DFT results

Compound	Symmetry	Theory	Result	experiment
AsKO9W2	P212121	r²SCAN	electron DOS effective mass 3.5 m₀; N_c at room temperature 1.7e+20 cm^-3; energy separation to the next conduction band 0.00 eV; hole effective mass m_h* 4.4 m₀; hole DOS mass m_dh 5.1 m₀; effective DOS N_v (T = 300 K) 2.9e+20 cm^-3	-
sodium scandium titanium telluride Na3Sc2TiTe6	C2/m	r2SCAN+rVV10	electron DOS effective mass 2.9 m₀; N_c at room temperature 1.3e+20 cm^-3; energy separation to the next conduction band of the same spin 0.01 eV; hole effective mass m_h* 3.7 m₀; hole DOS mass m_dh 3.2 m₀; effective DOS N_v (T = 300 K) 1.4e+20 cm^-3	-
Cs2Rb2P2O7	C2/m	r²SCAN	electron DOS effective mass 0.44 m₀; N_c at room temperature 7.4e+18 cm^-3; energy separation to the next conduction band 0.99 eV; hole effective mass m_h* 12 m₀; hole DOS mass m_dh 12 m₀; effective DOS N_v (T = 300 K) 1.1e+21 cm^-3	-
Sr3O2Cl2	C2/m	r2SCAN+rVV10	electron DOS effective mass 0.43 m₀; N_c at room temperature 7.2e+18 cm^-3; energy separation to the next conduction band 0.76 eV; hole effective mass m_h* 6.9 m₀; hole DOS mass m_dh 13 m₀; effective DOS N_v (T = 300 K) 1.2e+21 cm^-3	-
Rb2K3InPb8	R-3m	r²SCAN	electron DOS effective mass 0.81 m₀; N_c at room temperature 1.8e+19 cm^-3; energy separation to the next conduction band 0.07 eV; hole effective mass m_h* 0.16 m₀; hole DOS mass m_dh 0.56 m₀; effective DOS N_v (T = 300 K) 1.1e+19 cm^-3	-
LaMgAuP2	P3m1	r²SCAN	electron DOS effective mass 1.6 m₀; N_c at room temperature 5.2e+19 cm^-3; energy separation to the next conduction band 1.12 eV; hole effective mass m_h* 0.38 m₀; hole DOS mass m_dh 0.73 m₀; effective DOS N_v (T = 300 K) 1.6e+19 cm^-3	-
Ba5Cd2As4O2	C2/m	r2SCAN+rVV10	electron DOS effective mass 0.74 m₀; N_c at room temperature 1.6e+19 cm^-3; energy separation to the next conduction band 0.62 eV; hole effective mass m_h* 0.48 m₀; hole DOS mass m_dh 0.65 m₀; effective DOS N_v (T = 300 K) 1.3e+19 cm^-3	-
La2WC3	Cmce	r²SCAN	electron DOS effective mass 0.42 m₀; N_c at room temperature 6.8e+18 cm^-3; energy separation to the next conduction band 0.27 eV; hole effective mass m_h* 0.65 m₀; hole DOS mass m_dh 1.0 m₀; effective DOS N_v (T = 300 K) 2.7e+19 cm^-3	-
ordered GaTe0.25Se0.75	P63mc	r2SCAN+rVV10	electron DOS effective mass 0.15 m₀; N_c at room temperature 1.4e+18 cm^-3; energy separation to the next conduction band 0.17 eV; hole effective mass m_h* 0.39 m₀; hole DOS mass m_dh 0.74 m₀; effective DOS N_v (T = 300 K) 1.6e+19 cm^-3	-
Ba2CeO4	I4/mmm	r²SCAN	electron DOS effective mass 45 m₀; N_c at room temperature 7.5e+21 cm^-3; energy separation to the next conduction band 0.14 eV; hole effective mass m_h* 6.4 m₀; hole DOS mass m_dh 15 m₀; effective DOS N_v (T = 300 K) 1.5e+21 cm^-3	-
C13H14BrNO3	C2	r2SCAN+rVV10	electron DOS effective mass 3.7 m₀; N_c at room temperature 1.8e+20 cm^-3; energy separation to the next conduction band 0.13 eV; hole effective mass m_h* 9.1 m₀; hole DOS mass m_dh 7.1 m₀; effective DOS N_v (T = 300 K) 4.8e+20 cm^-3	-
C8H18Cl4N2O4Pt	P21/c	r2SCAN+rVV10	electron DOS effective mass 2.6 m₀; N_c at room temperature 1.1e+20 cm^-3; energy separation to the next conduction band 0.27 eV; hole effective mass m_h* 11 m₀; hole DOS mass m_dh 14 m₀; effective DOS N_v (T = 300 K) 1.3e+21 cm^-3	-
C15H14BrN3O2S	P-1	r2SCAN+rVV10	electron DOS effective mass 5.3 m₀; N_c at room temperature 3.1e+20 cm^-3; energy separation to the next conduction band 0.12 eV; hole effective mass m_h* 8.0 m₀; hole DOS mass m_dh 7.9 m₀; effective DOS N_v (T = 300 K) 5.6e+20 cm^-3	-
calcium zinc vanadium fluoride CaZnVF6	P-31c	r2SCAN+U	electron DOS effective mass 0.36 m₀; N_c at room temperature 5.5e+18 cm^-3; energy separation to the next conduction band of the same spin 1.27 eV; energy separation to the opposite-spin conduction band minimum 0.18 eV; hole DOS mass m_dh 40 m₀; effective DOS N_v (T = 300 K) 6.4e+21 cm^-3	-
strontium yttrium palladium oxide SrY2PdO5	P4/mbm	r²SCAN	electron DOS effective mass 10 m₀; N_c at room temperature 8.4e+20 cm^-3; energy separation to the next conduction band 0.00 eV; hole effective mass m_h* 2.6 m₀; hole DOS mass m_dh 3.0 m₀; effective DOS N_v (T = 300 K) 1.3e+20 cm^-3	-
C11H14Cl2O	P21	r2SCAN+rVV10	electron DOS effective mass 11 m₀; N_c at room temperature 8.6e+20 cm^-3; energy separation to the next conduction band 0.02 eV; hole effective mass m_h* 13 m₀; hole DOS mass m_dh 13 m₀; effective DOS N_v (T = 300 K) 1.2e+21 cm^-3	-
cesium potassium technetium oxide CsKTcO4	P21/m	r²SCAN	electron DOS effective mass 3.6 m₀; N_c at room temperature 1.7e+20 cm^-3; energy separation to the next conduction band of the same spin 0.08 eV; energy separation to the opposite-spin conduction band minimum 0.41 eV; hole effective mass m_h* 19 m₀; hole DOS mass m_dh 9.6 m₀	-
zinc oxide ZnO	P63mc	r²SCAN	electron DOS effective mass 0.19 m₀; N_c at room temperature 2.1e+18 cm^-3; energy separation to the next conduction band 0.65 eV; hole effective mass m_h* 2.2 m₀; hole DOS mass m_dh 3.4 m₀; effective DOS N_v (T = 300 K) 1.6e+20 cm^-3	ZnO (wurtzite, P63mc): hole mass = 0.59 m_e
Mo3O14P2Sr	P21/m	r2SCAN+U	electron DOS effective mass 15 m₀; N_c at room temperature 1.4e+21 cm^-3; energy separation to the next conduction band of the same spin 0.00 eV; energy separation to the opposite-spin conduction band minimum 0.04 eV; hole effective mass m_h* 6.2 m₀; hole DOS mass m_dh 6.3 m₀	-
potassium plutonium tin sulfide K2PuSnS4	P2/m	r2SCAN+rVV10	electron DOS effective mass 12 m₀; N_c at room temperature 9.9e+20 cm^-3; energy separation to the next conduction band of the same spin 0.00 eV; hole effective mass m_h* 2.1 m₀; hole DOS mass m_dh 6.5 m₀; effective DOS N_v (T = 300 K) 4.2e+20 cm^-3	-
C12H9AgN4O3	P-1	r2SCAN+rVV10	electron DOS effective mass 10 m₀; N_c at room temperature 8.2e+20 cm^-3; energy separation to the next conduction band 0.00 eV; hole effective mass m_h* 4.1 m₀; hole DOS mass m_dh 3.4 m₀; effective DOS N_v (T = 300 K) 1.5e+20 cm^-3	-
manganese neptunium bromide MnNpBr5	C2/c	r2SCAN+U+rVV10	electron DOS effective mass 15 m₀; N_c at room temperature 1.5e+21 cm^-3; energy separation to the next conduction band of the same spin 0.00 eV; energy separation to the opposite-spin conduction band minimum 0.78 eV; hole effective mass m_h* 2.5 m₀; hole DOS mass m_dh 2.7 m₀	-
potassium mercury ruthenium oxide KHgRu2O8	P-1	r²SCAN	electron DOS effective mass 4.8 m₀; N_c at room temperature 2.7e+20 cm^-3; energy separation to the next conduction band of the same spin 0.24 eV; hole effective mass m_h* 5.3 m₀; hole DOS mass m_dh 10 m₀; effective DOS N_v (T = 300 K) 8.1e+20 cm^-3	-
K2CeSe3	C2/m	r2SCAN+rVV10	electron DOS effective mass 29 m₀; N_c at room temperature 3.9e+21 cm^-3; energy separation to the next conduction band 0.00 eV; hole effective mass m_h* 4.5 m₀; hole DOS mass m_dh 12 m₀; effective DOS N_v (T = 300 K) 9.8e+20 cm^-3	-
C4H6N4O3S2	P-1	r2SCAN+rVV10	electron DOS effective mass 3.5 m₀; N_c at room temperature 1.7e+20 cm^-3; energy separation to the next conduction band 0.16 eV; hole effective mass m_h* 12 m₀; hole DOS mass m_dh 9.5 m₀; effective DOS N_v (T = 300 K) 7.3e+20 cm^-3	-
lithium thallium zirconium chloride LiTlZrCl6	P-31c	r2SCAN+rVV10	electron DOS effective mass 3.7 m₀; N_c at room temperature 1.8e+20 cm^-3; energy separation to the next conduction band 0.05 eV; hole effective mass m_h* 0.84 m₀; hole DOS mass m_dh 0.82 m₀; effective DOS N_v (T = 300 K) 1.8e+19 cm^-3	-
C17H14O3S2	P-1	r2SCAN+rVV10	electron DOS effective mass 6.0 m₀; N_c at room temperature 3.7e+20 cm^-3; energy separation to the next conduction band 0.00 eV; hole effective mass m_h* 22 m₀; hole DOS mass m_dh 12 m₀; effective DOS N_v (T = 300 K) 1.1e+21 cm^-3	-
Li3LaY2Te6	C2/m	r2SCAN+rVV10	electron DOS effective mass 1.1 m₀; N_c at room temperature 2.9e+19 cm^-3; energy separation to the next conduction band 0.33 eV; hole effective mass m_h* 0.61 m₀; hole DOS mass m_dh 1.4 m₀; effective DOS N_v (T = 300 K) 4.2e+19 cm^-3	-
C22H32CuF2N4O6	P-1	r2SCAN+rVV10	electron DOS effective mass 13 m₀; N_c at room temperature 1.1e+21 cm^-3; energy separation to the next conduction band of the same spin 0.99 eV; energy separation to the opposite-spin conduction band minimum 1.01 eV; hole DOS mass m_dh 11 m₀; effective DOS N_v (T = 300 K) 9.1e+20 cm^-3	-
yttrium aluminum selenide YAlSe3	Pm	r2SCAN+rVV10	electron DOS effective mass 0.69 m₀; N_c at room temperature 1.4e+19 cm^-3; energy separation to the next conduction band 0.89 eV; hole effective mass m_h* 0.95 m₀; hole DOS mass m_dh 2.8 m₀; effective DOS N_v (T = 300 K) 1.2e+20 cm^-3	-
calcium zirconium molybdenum oxide Ca2ZrMoO6	P21/c	r2SCAN+U	electron DOS effective mass 2.9 m₀; N_c at room temperature 1.3e+20 cm^-3; energy separation to the next conduction band of the same spin 0.06 eV; hole effective mass m_h* 6.7 m₀; hole DOS mass m_dh 9.7 m₀; effective DOS N_v (T = 300 K) 7.6e+20 cm^-3	-
Ruddlesden–Popper Cd2F7K3	-	r²SCAN	electron DOS effective mass 0.54 m₀; N_c at room temperature 1e+19 cm^-3; energy separation to the next conduction band 1.34 eV; hole effective mass m_h* 2.1 m₀; hole DOS mass m_dh 10 m₀; effective DOS N_v (T = 300 K) 8.1e+20 cm^-3	-